Simulation summary

With r2SCAN, we obtain for LiAg₂₄Sr₇F₄₈ (Cmm2) a ΔE_f of -2.02 eV/atom.
With r2SCAN, we obtain for Y₂Cr₂C₃ (C2/m) a ΔE_f of -0.32 eV/atom.